Hf2TiNi4Ge4 (space group Immm)
functional: HSE12
electronic DOS in a window of about ±0.4 eV centered on the Fermi energy: 0.226 states/eV per atom

K₃Ba₆Bi₂SbO₃ (space group C2/m, #12)
functional: r²SCAN
volume per atom: 31 Å3/atom

Ta₅W₄Pd(110) surface (space group P4/mmm, #123), 9.1 Å thick layer
functional: r2SCAN+SOC
WF: 4.8 eV

Fr₂RbLuF₆(110) surface (space group Fm3̄m, #225), 6.8 Å thick layer
functional: PBEsol
valence band maximum below the vacuum level: 6.2 eV

Mn6Co5Ge (space group Cmmm)
functional: r²SCAN
polycrystalline longitudinal sound velocity: 5.463 km s⁻¹
polycrystalline shear wave velocity: 3.548 km s⁻¹
θ_D from elastic constants: 504.4 K

Zr4V2C3N3 (space group P3m1), neutral C vacancy (site 2 of 3), 36-atom cell, from the pure elements
functional: PBEsol
remark: doubtful: the cells may differ in a second way, such as a distortion that only some of them made, so their differences needn't come from the stated change
formation energy E_f: 1.0 eV

NiCuS₄, phosphorus substitutional on sulfur (P(S)) (site 2 of 2) in a sheet, 1 of 24 replaced
functional: r²SCAN
electronic DOS in a window of about ±0.4 eV centered on the Fermi energy: 0.353 states/eV per atom

In₂Ga₆Se₇S (space group Cm, #8)
functional: rVV10
formation energy from the elements: -0.5 eV/atom

chalcopyrite AgInS₂, rhodium substitutional on indium (Rh(In)), 1 of 8 replaced
functional: r2SCAN+rVV10
remark: doubtful: the moment doesn't fit the electron count, so bands are partly filled on this k-mesh
cell spin magnetic moment: 0.815 μB
highest spin moment of any atom: 0.453 μB

VH₄O₂I₂ (space group C2/m, #12)
functional: AM05
total magnetic moment per atom: 0.3 Bohr magnetons per atom

SrCa₈Pd₆(112̄0) surface (space group R3̄, #148), 8.6 Å thick layer
functional: SCAN+rVV10
WF: 3.0 eV

Ga₃Al₅N₇P (space group P3m1, #156), erbium substitutional on aluminum (Er(Al)) (site 2 of 5), 1 of 15 replaced
functional: HSE06
calculated energy gap between occupied and unoccupied states: 0.000 eV

TiNb2N3 (space group P-6m2), (11-20) surface, 5.8 Å film
functional: HSE06
remark: doubtful: it includes the strain energy of another functional's geometry
surface energy: 2.9 J/m²

Cr₂MoVO₆ (space group R3, #146)
functional: PBEsol
lattice parameter a: 4.710 Å
lattice constant c: 14.78 Å

HfZrNbS₆, isolated sheet
functional: PBEsol
electronic DOS in a window of about ±0.4 eV centered on the Fermi energy: 0.397 states/eV per atom

Ir₂RhAl₈ (space group Immm, #71)
functional: HSE06
electronic DOS in a window of about ±0.4 eV centered on the Fermi energy: 0.189 states/eV per atom